Computed values

tetragonal CoK5SeO2 in P4/mmm, #123, v_Co⁰, 36 atoms per supercell / r²SCAN50 (remark: doubtful) / calculated largest spacing between adjacent energy levels near the Fermi level: 2.747 eV
tetragonal InRu3Sc4 in P4/mmm, #123, Ti_Sc, sublattice concentration 1/16 / r²SCAN+SOC / electronic DOS in a window of about ±0.4 eV centered on the Fermi energy: 0.495 states/eV per atom
triclinic W2CuLaO8 in P-1, #2, P_O (site 7 of 8), sublattice concentration 1/16 / r²SCAN+rVV10 / calculated highest occupied to lowest unoccupied eigenvalue gap: 0.639 eV
rhombohedral ordered In0.5Ga0.5Sb in R3m, #160, In_Ga⁰ (site 1 of 2), 32-atom cell, chemical potentials of the pure elements / HSE06 (remark: doubtful: it includes the strain energy of another functional's geometry) / formation enthalpy: 0.01 eV